{"compound": "ordered Sn₀.₇₅Si₀.₂₅C", "space_group": "Amm2, no. 38", "system": "Imm2 ordering", "method": "DFT-PBE", "remark": "doubtful", "average high-frequency dielectric constant": 9.439}
{"compound": "NaSbF₆", "space_group": "Fm-3m, no. 225", "method": "DFT-PBEsol", "average high-frequency dielectric constant": 1.752, "long-wavelength refractive index n∞ averaged over polarisation directions": 1.323, "birefringence (ne − no)": 0.000, "min. optical phonon freq. at Γ (imag. as negative) [1/cm]": -26.08}